crystal  space group  case  theory  remark  result
monoclinic hafnium oxide  -  nearest-neighbor Ca_Hf–Fᵢ pair, net magnetization 1 μB (q = -2), 0 μB (q = -3), metastable geometry for q = -3  hybrid DFT (HSE06)  one charge is never the lowest (negative U)  generalised configuration coordinate offset ΔQ between the -2 and -3 charge states 3.46 amu^½ Å; largest atom displacement on changing charge state, -2/-3 0.39 Å
HZO  Pc  Sb_Hf, M_tot = 1 μ_B at q = -4, M_tot = 0 μ_B at q = -5  hybrid DFT (HSE06)  one charge is never the lowest (negative U); the same atoms are lower as another defect; an unsure charge correction  generalised configuration coordinate offset ΔQ between the -4 and -5 charge states 5.16 amu^½ Å; largest atom displacement on changing charge state, -4/-5 0.51 Å
alpha-alumina  R-3c  C_Al, M_tot = 2 μ_B at q = +3, M_tot = 1 μ_B at q = +2  HISS  -  generalised configuration coordinate offset ΔQ between the +3 and +2 charge states 1.66 amu^½ Å; largest atom displacement on changing charge state, +3/+2 0.18 Å
4H-silicon carbide  -  nearest-neighbor P_C–Hᵢ pair, C(h) site, total magnetization 0 μ_B (q = +2) and 1 μ_B (q = +1), metastable structure at q = +2  hybrid DFT (HSE06)  one charge is never the lowest (negative U); the pair isn't bound at some charges  generalised configuration coordinate offset ΔQ between the +2 and +1 charge states 2.06 amu^½ Å; largest atom displacement on changing charge state, +2/+1 1.35 Å
quartz (silica)  P3₂21  nearest-neighbor C_O–Liᵢ pair, net magnetization 1 μB (q = +2), 2 μB (q = +1), metastable geometry for q = +2  HISS  one charge is never the lowest (negative U); it has rearranged away from the named sites; the pair isn't bound at some charges  generalised configuration coordinate offset ΔQ between the +2 and +1 charge states 5.77 amu^½ Å; largest atom displacement on changing charge state, +2/+1 1.75 Å
w-aluminum nitride  -  Tc_Al, M_tot = 2 μ_B at q = +2, M_tot = 1 μ_B at q = +1  HISS  -  generalised configuration coordinate offset ΔQ between the +2 and +1 charge states 1.50 amu^½ Å; largest atom displacement on changing charge state, +2/+1 0.12 Å